| Formula | Symmetry | System | Functional | Remark | Result |
|---|---|---|---|---|---|
| Ba-doped polar orthorhombic Hf0.5Zr0.5O2 (Pca2₁) with Ba on 6.25% of cation sites and charge-compensating vacancies on 3.12% of O sites | - | zero stress, one Hf15Zr15Ba2O62 special quasirandom structure (SQS) | r²SCAN+rVV10 | not checked against measurements | Hill bulk modulus, B_H 187 GPa; modulus of rigidity (Hill average) 98 GPa |
| amorphous In-Ga-Zn-O (In:Ga:Zn = 3:1:1) | - | Zn atom (bonded to 4 O; to 5 O without the defect; 2.34 Å from the defect) at an O vacancy holding two H (charge +2; as one H on metal and a hydroxyl; the missing O was bonded to 3 In; nearest metals In at 1.8 Å, In at 2.5 Å, In at 2.7 Å, Zn at 3.3 Å and In at 3.5 Å) | HSE06 on r²SCAN geometries | such values missed their lab check; a learned potential made the glass | C_Q(⁶⁷Zn) 31.7 MHz |
| clean Si0.5Ge0.5(100)-p(2×2) surface with buckled dimers | - | one impact of a neutral 25 eV Ar atom, incident along the normal, on a line that passes 0.68 Å from Ge 4.4 Å below the top and 1.25 Å from Si 5.8 Å below the top, slab at 0 K, at the moment of the greatest force on the projectile | r²SCAN+rVV10 on r²SCAN geometries | not checked against measurements; one trajectory, not a mean | P.E. w.r.t. the resting slab and a non-interacting projectile 17.31 eV |
| (0001) face of ruthenium with 25% of its hcp hollows filled by oxygen in a 2×2 superstructure | - | surface O atom (bonded to 3 Ru, and to B of the adsorbate; 0.1 Å above the adsorbate-free surface's top heavy atom) beside intact adsorbed BMe3, surface coverage 0.99 nm⁻² | r²SCAN on r²SCAN+rVV10 geometries | - | initial-state Bader charge of O (no core hole) -1.07 e; Bader charge of O with the core hole (hole charge included) -0.76 e |
| O-substituted zinc blende Ga0.75Sc0.25N, 6.25% on anion sites, with 2.08% of cation sites vacant to compensate | - | zero stress, one Ga35Sc12N45O3 special quasirandom structure (SQS) | DFT (LDA) | not checked against measurements | energy relative to the wurtzite phase 45.7 meV per formula unit |
| indium gallium zinc oxide | P2/m | (Si(Ga) + O(i)) complex, Ga and Zn ordered in rows, charge 0, spin 1/2, about C1 symmetry, nucleus: O with 1 Si at 1.70 Å and 1 Zn at 1.93 Å, part of the defect and with the most spin | PBEsol on HSE06 geometries | this charge is never the stable one | isotropic ¹⁷O hyperfine constant A_iso -35.2 MHz; anisotropic ¹⁷O hyperfine coupling constant b (A∥ = a + 2b) -75.3 MHz; ¹⁷O quadrupolar coupling constant C_Q -6.48 MHz; atomic spin population (Voronoi partitioning) 0.459 electrons |
| gas-phase reaction In(nPr)3 → In(nPr)2 + nPr | - | - | ωB97M-V//PBE0-D3(BJ) | not checked against measurements | bond strength as the dissociation enthalpy at T = 298 K 252.9 kJ mol⁻¹; Gibbs free energy change of the reaction at 298 K and 1 bar 191 kJ mol⁻¹; Gibbs free energy change of the reaction at 500 K and 1 bar 146 kJ mol⁻¹; Gibbs free energy change of the reaction at 700 K and 1 bar 102 kJ mol⁻¹ |
| gaseous RuH(PF3)3 | - | name: hydridotris(trifluorophosphine)ruthenium | ωB97M-V//ωB97X-D3(BJ) | - | Ru 4d weight in the excess-electron MO of the relaxed anion 60 %; P 3p weight in the excess-electron MO of the relaxed anion 17 %; P 3s weight in the excess-electron MO of the relaxed anion 10 %; F 2p weight in the excess-electron MO of the relaxed anion 7 %; excess-electron MO fraction outside the free atoms' occupied AO shells (optimized anion) 5 %; RMS radius of the excess-electron orbital in the relaxed anion 1.7 Å |